Computed values

monoclinic ZrO2 (P21/c), N on O's site next to Si on Zr's site, in its lowest form at each charge
functional: DD-r2SCAN
remark: the supercell may bias an open shell's anisotropy; not checked against measurements
linear strain dependence of the formation energy under in-plane biaxial tension on (001), defect charge +2, Fermi level pinned at the valence band edge: 76 meV/%
formation energy change per unit tensile strain under [100] uniaxial stress, q = +2, E_F at the valence band maximum: 70 meV/%

amorphous InGaO_x (In/Ga = 1/2), O atom (bonded to 3 In and 1 Ga at 1.86 to 2.39 Å), defect-free, melt-quenched sample 4
functional: HSE06 on r2SCAN geometries
remark: such values missed their lab check; a learned potential made the glass
¹⁷O quadrupole coupling constant (C_Q): 3.05 MHz